Simulation summary

Within DFT (r2SCAN), Zr2Nb4Fe7 (R-3m) is found to have a density ρ of 7.98 g/cm3, an energy relative to competing phases of 19 meV atom⁻¹, a crystal binding energy relative to isolated atoms of 5.45 eV atom⁻¹ and a Fermi-level density of states of 0.60 per eV per atom.
thulium(III) sulfide (P2/m, #10) was studied in DFT (r2SCAN), where its heat of formation equals -2.3 eV atom⁻¹.
NiRh2Sb3 (P63/mcm) was studied in r2SCAN+rVV10, where its atomic volume equals 18 Å^3/atom.
Sc3NbC2O2 (P4/mmm, #123) was studied in DFT (r2SCAN), where its atomic volume equals 11 Å^3/atom.
CuGeNbO5 (P3, #143) (NM calculation) was studied in DFT (r2SCAN), where its calculated E_g equals 1.1 eV.
Within DFT (r2SCAN), ThZrNbSb (Cmcm, #63) is found to have a heat of formation of -0.5 eV atom⁻¹.
Within DFT (r2SCAN), La3Ru (Pnma, #62) is found to have a shear modulus μ of 13 GPa and a Young's modulus of elasticity of 35 GPa.
Within DFT (r2SCAN), Mg3RuO5 (Pmn2_1, #31) is found to have a largest atomic magnetic moment of 0.95 μ_B, a spontaneous magnetization of 0.00 T and an absolute value of the spin polarization at E_F of 0.00 %.
LaTiVO6 (P-1, #2) was studied in r2SCAN+rVV10, where its heat of formation equals -3.3 eV atom⁻¹.
Mg2Cd5FeSn4O16 (C2) was studied in r2SCAN+U, where its compression modulus equals 142 GPa.
Sn(OH)Br (P3_1, #144) was studied in r2SCAN+rVV10, where its heat of formation equals -1.0 eV atom⁻¹.
Within DFT (r2SCAN), copper(I) fluoride (Cmcm, #63) is found to have a heat of formation of -1.1 eV atom⁻¹.